At the CCSD(T)//ωB97X-D3(BJ) level, the gas-phase dissociative electron attachment e⁻ + EtCHO → C2H5 + HCO⁻ (parent molecule: propanal) (remark: not checked against measurements) shows a thermochemical threshold at 0 K of 3.22 eV.